Computed values

Within r²SCAN on HSE06 geometries, the vacancy–B complex (V_Si–B_Si) in diamond cubic elemental silicon (q = -1, S = 1, approx. C3v) is found to have a total boron spin population of 0.00 electrons and a total silicon spin population of 2.00 electrons.
The O–B complex (O_i–B_Si) in 4H-carborundum (P63mc) (4H host, 0 charge state, spin-1/2 center at the silicon h site, symmetry close to C1) was studied in HSE06 hybrid DFT, where its total boron spin population equals 0.02 electrons, its total carbon spin population equals 0.85 electrons, its total oxygen spin population equals 0.07 electrons and its total silicon spin population equals 0.06 electrons.
Within DD-PBE0 on HSE06 geometries, B on Si's site next to C on O's site in alpha-quartz SiO2 (P3221) (charge 0, spin 1/2, about C1 symmetry) is found to have a total boron spin population of 0.01 electrons, a total carbon spin population of 0.76 electrons, a total oxygen spin population of 0.19 electrons and a total silicon spin population of 0.04 electrons.
A vacancy of B next to a vacancy of N in BN (F-43m) (charge +2, spin 1, about C3v symmetry) was studied in PBEsol on HSE06 geometries, where its total boron spin population equals 0.04 electrons and its total nitrogen spin population equals 1.96 electrons.